Calculated properties

compound & space group & case & functional & remark & result \\
\hline
aqueous [IrCl2(H2O)4]²⁺ & - & octahedral, doublet & B3LYP-D4/C-PCM with 12 explicit outer waters & - & mean bond length from Ir to Cl 2.309 Å; mean bond length from Ir to water 2.037 Å; number of hydrogen bonds donated to the outer waters 8; number of hydrogen bonds accepted from the outer waters 0.00 \\
orthorhombic TiSi$_{2}$ & Fddd & $\mathrm{F_{i}}$ diffusion, with a the shortest axis and c the longest & PBEsol on rescaled r2SCAN geometries & not checked against measurements; by separate channels that join only at a higher energy & migration barrier for diffusion within the (010) plane (without zero-point energy) 0.29 eV; migration barrier for diffusion within the (010) plane (with zero-point energy from r2SCAN) 0.29 eV \\